DFT results

The reaction SiH3(NiPr2) → SiH3* + NiPr2* (dissociative adsorption) on m-HfO$_2$($\bar{1}$11) surface, adsorbate-free (1.31 nm² cell) was studied in r²SCAN+rVV10 (remark: charges from the smooth valence density), where its Σq_Bader over the gas-derived atoms at the TS equals 0.17 e and its Q$_{Bader}$ (gas-derived atoms, adsorbed products) equals 0.21 e.

Within r²SCAN+rVV10, the reaction Sn(NMe2)4 → Sn(NMe2)3* + NMe2* (dissociative adsorption) on bare (101) surface of anatase TiO$_2$ (1.16 nm² cell) (remark: charges from the smooth valence density) is found to have a Q$_{Bader}$ (gas-derived atoms, adsorbed products) of 0.38 e.

Within r²SCAN+rVV10, the etch step *GaBr + Br2(g) → *GaBr-Br + Br (on 1 As), where Br is shared with Ga (Br2 splitting its Br-Br bond; once the site has reacted with 1 Br2) on bare GaAs(110) slab (1.35 nm² cell) (remark: charges from the smooth valence density) is found to have a combined Bader charge of the atoms originally in the gas phase, with the products still adsorbed of -0.86 e.

Within r²SCAN+rVV10, the etch step (*N)2SiF2 + HF(g) → (*N)SiF3 + *NH (HF breaking the Si-N back bond; once the site has reacted with 1 HF) on β-Si$_3$N$_4$(10$\bar{1}$0) with surface group densities of 4.5 nm⁻² for NH$_2$ and 4.5 nm⁻² for NH (1.32 nm² cell) (remark: charges from the smooth valence density) is found to have a transition-state Bader charge summed over all atoms of the incoming gas of -0.22 e and a combined Bader charge of the atoms originally in the gas phase, with the products still adsorbed of -0.39 e.

Within r²SCAN+rVV10, the etch step (*C)2(*CH)CH + HCl(g) → (*C)(*CH)CHCl + *CH (HCl breaking the C-C back bond) on diamond(100)-(2×1), with one H on each dimer atom (1.01 nm² cell) (remark: charges from the smooth valence density) is found to have a transition-state Bader charge summed over all atoms of the incoming gas of -0.44 e and a combined Bader charge of the atoms originally in the gas phase, with the products still adsorbed of -0.36 e.

The etch step NF3(g) → F (on 1 In) + NF2 (on 1 As) (NF3 breaking its N-F bond) on bare In0.5Ga0.5As(110) (1.46 nm² cell) was studied in r²SCAN+rVV10 (remark: the alloy is an ordered stand-in; charges from the smooth valence density), where its transition-state Bader charge summed over all atoms of the incoming gas equals -0.16 e and its combined Bader charge of the atoms originally in the gas phase, with the products still adsorbed equals -1.23 e.